Simulation summary

With r2SCAN, we obtain for a MgNiIr5CdB2(301) slab (P2/m) (without spin polarization) (remark: perhaps lowered by a distortion) a surface energy of 2.11 J/m².
With r2SCAN, we obtain for the (010) face of rubidium zinc beryllium selenide (Rb2Zn2BeSe4) (Ibam) a surface energy of 0.33 J/m².
Calculations on the (112) face of indium tungsten oxide (In2WO4) (C2) with r2SCAN+rVV10 (remark: perhaps lowered by a distortion) yield a surface energy of 0.28 J/m².
Calculations on a SrCaYBiO6(001) slab (P-1) with r2SCAN yield a surface energy of 1.11 J/m².
With r2SCAN, we obtain for the (001) face of Ti-Ta-Hg-Cd compound Ti2Ta18Hg3Cd (P4mm) a surface energy of 0.88 J/m².
Calculations on a NaTh2Ga2Ge2N2(0001) slab (P-3m1) with r2SCAN+rVV10 yield a surface energy of 0.51 J/m².
Calculations on the (111) surface of SrLaNiCu2 (Cmcm) (no spin) with r2SCAN yield a surface energy of 0.79 J/m².
With r2SCAN+D4, we obtain for a Li2BiAsS4(010) slab (P2_1) a surface energy of 0.34 J/m².